{"compound": "InAl2N2P", "space_group": "P3m1", "system": "(11-20) surface, 3.5 Å film", "method": "PET-MAD-S 1.6 (machine-learned potential)", "surface energy γ [J m-2]": 0.74}
{"compound": "VW2Si6(010)", "space_group": "C2/m, No. 12", "system": "thickness t = 4.5 Å", "method": "r²SCAN+SOC", "remark": "doubtful: it includes the strain energy of another functional's geometry", "surface energy γ [J m-2]": 2.26}
{"compound": "SnSiO4(100)", "space_group": "Pmn21, No. 31", "system": "thickness t = 8.9 Å", "method": "PBE", "remark": "doubtful: it includes the strain energy of another functional's geometry", "surface energy γ [J m-2]": 1.05}
{"compound": "ScIrSi3(100)", "space_group": "I4mm, No. 107", "system": "thickness t = 4.1 Å", "method": "PBEsol", "surface energy γ [J m-2]": 1.43}
{"compound": "B2 GaCo", "space_group": "Pm-3m", "system": "(110) surface, 12.2 Å film", "method": "PBE", "surface energy γ [J m-2]": 1.36}
{"compound": "Ga2AlAs3(100)", "space_group": "I-4m2, No. 119", "system": "thickness t = 8.1 Å", "method": "LDA", "surface energy γ [J m-2]": 0.85}
{"compound": "B20 NiSi(001)", "space_group": "P213, No. 198", "system": "thickness t = 8.9 Å", "method": "r²SCAN+rVV10", "remark": "doubtful: it includes the strain energy of another functional's geometry", "surface energy γ [J m-2]": 1.21}
{"compound": "In2O3(010)", "space_group": "Pbcn, No. 60", "system": "thickness t = 11.2 Å", "method": "PBE", "surface energy γ [J m-2]": 1.24}
{"compound": "RbGdS2(11-20)", "space_group": "R-3m, No. 166", "system": "thickness t = 8.1 Å", "method": "PET-OMat-S+D3(BJ) (machine-learned potential)", "surface energy γ [J m-2]": 0.77}
{"compound": "CoCu3Sn4(10-10)", "space_group": "P-3m1, No. 164", "system": "thickness t = 7.0 Å", "method": "PBEsol", "surface energy γ [J m-2]": 1.14}
{"compound": "Fe2CoNi2(110)", "space_group": "I4mm, No. 107", "system": "thickness t = 3.5 Å", "method": "MEAM (force field)", "surface energy γ [J m-2]": 2.05}
{"compound": "YAl2N3(10-10)", "space_group": "P-3m1, No. 164", "system": "thickness t = 13.4 Å", "method": "PBEsol", "remark": "doubtful: it includes the strain energy of another functional's geometry", "surface energy γ [J m-2]": 2.26}
{"compound": "ZnSn2O5", "space_group": "Cmcm", "system": "(001) surface, 15.4 Å film", "method": "MACE-MPA-0+D3(BJ) (machine-learned potential)", "surface energy γ [J m-2]": 1.70}
{"compound": "L10 FePd(110)", "space_group": "P4/mmm, No. 123", "system": "thickness t = 5.7 Å", "method": "MEAM (force field)", "surface energy γ [J m-2]": 2.07}
{"compound": "SnGeO4(001)", "space_group": "I41/a, No. 88", "system": "thickness t = 5.5 Å", "method": "PBE", "surface energy γ [J m-2]": 0.56}
{"compound": "β-Si3N4", "space_group": "P63/m", "system": "(0001) surface, 5.8 Å film", "method": "PBE", "remark": "doubtful: it includes the strain energy of another functional's geometry", "surface energy γ [J m-2]": 2.58, "experiment": "Si3N4 (phase not stated): mean surface energy = 1.8 J/m² (clean powder)"}
{"compound": "NiB", "space_group": "Cmcm", "system": "(001) surface, 10.4 Å film", "method": "PBEsol", "surface energy γ [J m-2]": 2.82}
{"compound": "Ta2O5(010)", "space_group": "Cmmm, No. 65", "system": "thickness t = 19.5 Å", "method": "PBEsol", "surface energy γ [J m-2]": 0.75}
{"compound": "tetragonal PtS(101)", "system": "thickness t = 9.0 Å", "method": "PET-OMat-S (machine-learned potential)", "surface energy γ [J m-2]": 0.81}
{"compound": "AgCuClBr(11-20)", "space_group": "P3m1, No. 156", "system": "thickness t = 7.9 Å", "method": "PET-MAD-S 1.6+D3(BJ) (machine-learned potential)", "surface energy γ [J m-2]": 0.19}
{"compound": "Sn4C3Ge", "space_group": "R3m", "system": "(11-20) surface, 9.4 Å film", "method": "PBE+D3(BJ)", "remark": "doubtful: it includes the strain energy of another functional's geometry", "surface energy γ [J m-2]": 1.15}
{"compound": "CrTiHfN3(110)", "space_group": "I4mm, No. 107", "system": "thickness t = 4.3 Å", "method": "PBEsol", "surface energy γ [J m-2]": 1.41}
{"compound": "ZrPtSi", "space_group": "Pnma", "system": "(010) surface, 5.9 Å film", "method": "PBEsol", "remark": "doubtful: it includes the strain energy of another functional's geometry", "surface energy γ [J m-2]": 2.50}
{"compound": "gamma-SnF2", "space_group": "P41212", "system": "(001) surface, 12.4 Å film", "method": "PET-MAD-S 1.6 (machine-learned potential)", "surface energy γ [J m-2]": 0.12}